First-principles data

Compound & Symmetry & System & Theory & Remark & Volume [Å³ per atom] \\
\hline
monoclinic Ag2SiS3 & Cc & -1% uniaxial strain along [010] & AM05 & - & 21 \\
Sr3N2 & P-3m1 & - & DFT-PBEsol & - & 24 \\
orthorhombic Ag3Al5 & Amm2 & - & MACE-MPA-0 (machine-learned potential) & - & 17 \\
rhombohedral Co4P4SeS3 & R3 & - & PET-OMat-S+D3(BJ) (machine-learned potential) & - & 13 \\
trigonal TaMo3Se7Te & P3m1 & - & HSE06+D3(BJ) & - & 20 \\
orthorhombic HfRuFeSi & Imm2 & - & TM & - & 14 \\
tetragonal Al4Pb & I4/m & - & DFT-r2SCAN & - & 20 \\
Zr3ScAg4 & I4mm & - & r²SCAN+SOC & - & 20 \\
rhombohedral RbClF6 & R-3m & - & DFT-r2SCAN & doubtful: two programs disagree under PBEsol & 16 \\
tetragonal TaRu5Al4 & P4/mmm & - & TPSS & - & 14 \\
trigonal SrLaAg2Sn2 & P-3m1 & - & DFT-HSE06 & - & 28 \\
hexagonal HfVCS & P-6m2 & - & DFT-PBEsol & - & 13 \\